{"formula": "InGaAsSb", "sg": "P4mm", "case": "+0.75% biaxial strain in the (001) plane", "xc": "r²SCAN+SOC", "near-Fermi-level density of states (DOS, window half-width ≈ 0.2 eV) [states/eV per atom]": 0.344, "avg. Fermi velocity v_F [10⁵ m/s]": 8.302, "strain-induced change in total energy [meV per atom]": 0.874, "mean in-plane stress σ_∥ (positive = tensile) [GPa]": 0.760}
{"formula": "GaAl2P3", "sg": "I-4m2", "case": "-1.2% axial strain in the [001] direction", "xc": "SOGGA", "mean atomic volume [Å³/atom]": 20}
{"formula": "PtZnAg2", "sg": "P4mm", "xc": "r²SCAN+SOC", "near-Fermi-level density of states (DOS, window half-width ≈ 0.2 eV) [states/eV per atom]": 0.254, "avg. Fermi velocity v_F [10⁵ m/s]": 10.47}
{"formula": "CuAl2AsSe2", "sg": "I-4m2", "xc": "DFT-PBEsol", "harmonic average of the effective mass of holes over crystal directions [m₀]": 0.306, "G_H [GPa]": 31.72, "VRH Young's modulus [GPa]": 83.12, "C11 [GPa]": 126.2, "C12 [GPa]": 35.51}
{"formula": "SnPt2S2Te2Se2", "sg": "Cm", "xc": "r²SCAN+D3(BJ)", "E_form [eV per atom]": -0.5}
{"formula": "CoZn2", "sg": "P-3m1", "xc": "DFT-HSE06", "remark": "without LO-TO splitting", "maximum zone-center phonon frequency (no LO-TO splitting) [1/cm]": 217}
{"formula": "Mg2Lu3In", "sg": "P-3m1", "xc": "MS-PBEl", "near-Fermi-level density of states (DOS, window half-width ≈ 0.4 eV) [states/eV per atom]": 0.726}
{"formula": "RbCdIrBr5Cl", "sg": "P1", "xc": "MACE-MPA-0+D3(BJ) (machine-learned potential)", "E_form [eV per atom]": -1.1}
{"formula": "Pb6S5", "sg": "C2/m", "case": "+1% biaxial strain in the (001) plane", "xc": "WC", "near-Fermi-level density of states (DOS, window half-width ≈ 0.4 eV) [states/eV per atom]": 0.190}
{"formula": "SrAuSi", "sg": "Pmma", "xc": "DFT-PBEsol", "G_H [GPa]": 27.82, "VRH Young's modulus [GPa]": 72.96, "Drude ħω_p (rms average over x, y and z) [eV]": 4.348, "ρ_0λ averaged over transport directions [10⁻¹⁶ Ω m²]": 18.67, "Hill-averaged Poisson ratio": 0.311, "polycrystalline P-wave velocity [km s⁻¹]": 3.742}
{"formula": "Ir6Zn3ZrAl2", "sg": "Immm", "case": "(100) plane strained biaxially by -0.75%", "xc": "HISS", "near-Fermi-level density of states (DOS, window half-width ≈ 0.4 eV) [states/eV per atom]": 0.160, "strain-induced change in total energy [meV per atom]": 2.394, "mean in-plane stress σ_∥ (positive = tensile) [GPa]": -3.779}
{"formula": "Ga2AlN2P", "sg": "P3m1", "xc": "LAK", "remark": "doubtful: it includes the strain energy of another functional's geometry", "E_form [eV per atom]": -0.6}
{"formula": "LaY2TiO", "sg": "P4/mmm", "case": "constrained to the LaY2ZrO lattice", "xc": "DFT (LDA)", "near-Fermi-level density of states (DOS, window half-width ≈ 0.2 eV) [states/eV per atom]": 1.170, "largest atomic spin magnetic moment [μB]": 0.000}
{"formula": "ScCoRhSi2", "sg": "I-4m2", "xc": "DFT-HSE06", "mean atomic volume [Å³/atom]": 14}
{"formula": "Ca2SSe", "sg": "R-3m", "case": "-0.75% uniaxial strain along [0001]", "xc": "DFT-PBEsol", "strain-induced change in total energy [meV per atom]": 0.331, "uniaxial stress (tension positive) [GPa]": -0.576}
{"formula": "KAgO2", "sg": "C2/m", "xc": "DFT-r2SCAN", "E_form [eV per atom]": -0.8}
{"formula": "ordered Si0.5Sn0.5", "sg": "Pmma", "case": "pressure: 8 GPa", "xc": "DFT-r2SCAN", "largest Si–ligand distance in the first coordination shell [Å]": 2.514, "volume strain ε_V [%]": -9.649}
{"formula": "HfPtPd2", "sg": "P4/mmm", "xc": "DFT (LDA)", "frequency of the lowest Γ-point optical mode (negative values denote imaginary frequencies) [1/cm]": 109.8}
{"formula": "SiSSe", "sg": "Cmmm", "case": "pressure: 4 GPa", "xc": "r²SCAN+D3(BJ)", "mean atomic volume [Å³/atom]": 21}
{"formula": "MgGa2GeO6", "sg": "R3", "case": "constrained to the MgGa2SnO6 lattice", "xc": "r²SCAN+D3(BJ)", "frequency of the lowest Γ-point optical mode (negative values denote imaginary frequencies) [1/cm]": 150.0, "average electronic part of the relative permittivity": 3.900, "directionally averaged long-wavelength refractive index": 1.975, "linear birefringence (e-ray index minus o-ray index)": -0.033}
{"formula": "SbPO4", "sg": "Cmcm", "xc": "DFT (LDA)", "E_form [eV per atom]": -2.2}
{"formula": "CoSnO2", "sg": "P63/mmc", "case": "constrained to the CrSnO2 lattice", "xc": "HISS", "remark": "without LO-TO splitting", "maximum zone-center phonon frequency (no LO-TO splitting) [1/cm]": 593}
{"formula": "TiNiIrSn", "sg": "I-4m2", "case": "constrained to the TiIrRhSn lattice", "xc": "DFT-r2SCAN", "remark": "doubtful: differences from other cells or methods may come from unequal k-meshes, smearings or other settings", "frequency of the lowest Γ-point optical mode (negative values denote imaginary frequencies) [1/cm]": 122.1}
{"formula": "inverse perovskite Sr3SnO", "case": "+1.6% axial strain in the [001] direction", "xc": "HSE12", "computed minimum direct band gap [eV]": 0.316, "strain-induced change in total energy [meV per atom]": 2.042, "uniaxial stress (tension positive) [GPa]": 1.540}